First-principles data

r²SCAN+rVV10 predicts that the reaction N2H4(g) + C2H5* → N2H3* + C2H6(g) (exchange with a surface group; the molecule's H atom bonds to the surface group's C atom, and the rest of the molecule stays on the surface) at a surface Ga atom on otherwise H-terminated GaN(0001) (fractional H surface coverage 0.75, Ga-H at a neighbouring site, slab supercell with 1.05 nm² surface area per side) has a Bader atomic charge Q(C) of the reacting atom in the transition-state structure of -0.39 e, a Bader atomic charge Q(N) of the reacting atom in the transition-state structure of -0.89 e and a Bader atomic charge Q(H) of the reacting atom in the transition-state structure of 0.31 e.